Computed values

Task: estimate the RPBE on r²SCAN+rVV10 geometries result for an orthorhombic (Pca2_1) Hf0.5Zr0.5O2(001) ferroelectric capacitor with Mo(110) electrodes at zero bias (8 cation planes thick, ordered alloy, bcc Mo strained to fit the film, abrupt single-domain model, polarization counted from cubic fluorite, with 1 O removed for each outermost cation at its top interface) (remark: not checked against measurements; such voltages were far off in lab checks, mostly with the wrong sign).
Answer: built-in potential at zero displacement field (top minus bottom electron barrier) -0.59 V

Q: What does LAK on r²SCAN geometries give for an In atom (bonded to 6 O; 3.60 Å from the defect) at an O vacancy (charge +2; the missing O was bonded to 4 Zn; nearest metals Zn at 1.9 Å, Zn at 2.3 Å, Zn at 2.3 Å, Zn at 2.6 Å and Zn at 3.1 Å) in amorphous indium-zinc oxide (1:5 In:Zn) (remark: such values missed their lab check, which had only other elements; a learned potential made the glass)?
A: The ¹¹⁵In quadrupolar coupling constant C_Q is 110 MHz.

Q: What does RPBE give for a substitutional Mn impurity in Ru (remark: the same calculation in PBEsol missed its lab check)?
A: The relaxation volume ΔV_rel is -1.5 Å³, the biaxial strain coefficient of the formation energy, (001) plane, tensile strain positive is 45 meV/% and the strain derivative of the defect formation energy under uniaxial tension along [100] is 17 meV/%.

Task: estimate the PBEsol ΔSCF on r²SCAN+rVV10 geometries result for a surface O atom (bonded to 3 Ir, and to Si of the adsorbate; 0.2 Å above the adsorbate-free surface's top heavy atom) beside intact adsorbed SiH2I2 on Ir(111) with a quarter monolayer of O adsorbed at fcc hollows in a (2×2) pattern (coverage 0.98 per nm²) (remark: its lab check passed, but had no case like this; at best metastable, as a reacted form is lower).
Answer: O 1s core-electron binding energy (CEBE) from EF on a scale anchored to one measured line 530.90 eV

Q: What does ωB97X-D3(BJ) give for the gas-phase reaction SiCl3(CH2CH2CH3) + Si(OH)(NH2)3 → Si(NH2)3(OSiCl2(CH2CH2CH3)) + HCl (second reactant: a molecular model of a silanol on nitride; surface modeled: silicon nitride)?
A: The molar activation entropy from infinitely separated reactants along the singlet reaction path at 1 bar and 298 K is -193.6 J/(mol K) and the ZPE correction to the singlet barrier height measured from the isolated reactants is -0.7 kJ/mol.

Q: What does r²SCAN give for wurtzite-structure AlN ((0001) film at -1% biaxial strain) (remark: not checked against measurements)?
A: The unit-cell parameter a is 3.076 Å and the c-axis lattice constant is 5.006 Å.

Q: What does harmonic transition-state theory on RPBE//rev-vdW-DF2 give for the formation of Mo(NH2)* and C6H6* from Mo(C6H6)(NH2)* on the Mo/N-terminated (001) facet of β-phase Mo2N (remark: DFT didn't follow the whole path)?
A: The decadic logarithm of the forward rate coefficient in s⁻¹ at 200 °C is 3.2, the decadic logarithm of the forward rate coefficient in s⁻¹ at 300 °C is 4.9, the decadic logarithm of the forward rate coefficient in s⁻¹ at 400 °C is 6.1 and the 300 °C reverse rate constant per site at unit coverages, log10(k/s⁻¹) is 6.5.

Task: estimate the transition-state theory on HSE06-D3(BJ)//r²SCAN+rVV10 result for the reaction O-H* + Hf(MeCp)2Me2 → O-Hf(MeCp)Me2* + MeCpH (Hf(MeCp)2Me2 = dimethylbis(methylcyclopentadienyl)hafnium) at a full inhibitor layer of butanethiol (bound by BuSH + OH* → C4H9S* + H2O; 3.3 per nm²), less one molecule per cell, on amorphous HfO2 surface with an OH density of 6.7 nm⁻² (1.19 nm² cell, gas at 10 Pa) (remark: not checked against measurements; an unconfirmed saddle; one patch of a glass that a learned potential made; with estimated vibrations).
Answer: log10 k_fwd (k_fwd in s⁻¹, adsorbed reactant) at 250 °C -0.4

Task: estimate the HSE06 on r²SCAN+rVV10 geometries result for tetragonal (P42/nmc) ZrO2 with B on 6.25% of the cation sites and compensating vacancies on 1.56% of the O sites (stress-free, one quasi-random Zr30B2O63 cell) (remark: not checked against measurements; the tetragonal cell is distorted, and is tetragonal only on average).
Answer: theoretical band-gap energy (counting any defect levels) 5.38 eV

Task: estimate the r²SCAN result for an In atom (bonded to 6 O; 2.70 Å from the defect) at interstitial H (charge -1; as a hydroxyl; nearest metals In at 2.6 Å, In at 2.7 Å, In at 2.7 Å, Zn at 2.8 Å and Ga at 2.9 Å) in amorphous 5:1:6 indium-gallium-zinc oxide (remark: not checked against measurements; a learned potential made the glass; metals trap two of the electrons, and in HSE06 such forms are almost never as stable as charge +1; includes a lasting rearrangement of the glass; without the cell's charged background, about 0.2 eV higher per unit of positive charge; with the core hole its sign may differ).
Answer: In 1s BE shift (initial state only) vs. mean In BE of the defect-free film -0.34 eV and In 1s BE shift (initial state only, same atom, defective minus pristine) 0.28 eV

Q: What does r²SCAN give for a Zn atom (bonded to 4 O; to 5 O without the defect; 2.11 Å from the defect) at an O vacancy (charge 0; the missing O was bonded to 2 In and 2 Zn; nearest metals In at 1.7 Å, Zn at 2.1 Å, In at 2.2 Å, Zn at 2.6 Å and Ga at 3.2 Å) in amorphous 3:1:1 indium-gallium-zinc oxide (remark: not checked against measurements; a learned potential made the glass; with the core hole its sign may differ)?
A: The Zn 1s BE shift (initial state only) vs. mean Zn BE of the defect-free film is 0.57 eV and the Zn 1s BE shift (initial state only, same atom, defective minus pristine) is 0.97 eV.

Q: What does r²SCAN+rVV10 give for an inhibitor layer of butylamine (bound by BuNH2 + OH* → C4H10N* + H2O) on amorphous Al2O3 surface with an OH density of 7.2 nm⁻² (1.11 nm² cell, 0.9 molecules per nm²) (remark: one patch of a glass that a learned potential made; some protons have moved; the slab has a lower form)?
A: The E_HOMO − E_vac of the slab is -6.05 eV and the lowest unoccupied state of the slab, referenced to vacuum is -1.65 eV.

Q: What does HSE give for a substitutional Pt impurity in Si (net spin 1 μB at charge +1 and 0 μB at charge 0) (remark: the spin is unsure)?
A: The configuration coordinate displacement ΔQ for the +1/0 transition is 2.43 amu^½ Å and the largest shift in atomic position between the relaxed +1 and 0 charge states is 0.15 Å.

Task: estimate the r²SCAN+rVV10 result for O-deficient, Ni-doped monoclinic Hf0.5Zr0.5O2 (P21/c), 9.38% of cation sites holding Ni and 4.69% of O sites empty for charge neutrality (stress-free, one quasi-random Zr15Hf14Ni3O61 cell).
Answer: mean qB(Ni) 1.30 e, mean qB(Hf) 2.71 e, mean qB(Zr) 2.67 e and mean qB(O) -1.34 e

Task: estimate the PBEsol on r²SCAN geometries result for a recoil event initiated on the nitrogen sublattice of Si3N4 (β-Si3N4 structure, off the threefold axes, bonded to 3 Si, 182-atom cell at 0 K, kicked about 3° off [10-10], 74° from pointing at a bonded neighbour, on a line that passes 0.2 Å from the N atom 4.2 Å ahead, one trajectory after a recoil of 20.6 eV) (remark: not checked against measurements).
Answer: total formation energy of the relaxed residual defects 9.47 eV

Task: estimate the r²SCAN+rVV10 result for the (010) surface of antipolar orthorhombic (Pbca) Hf0.5Zr0.5O2 (long axis a, with water at a chemical potential of -1.0 eV from a free molecule's energy at 0 K, lowest termination found) (remark: not checked against measurements).
Answer: water coverage 3.9 H2O per nm²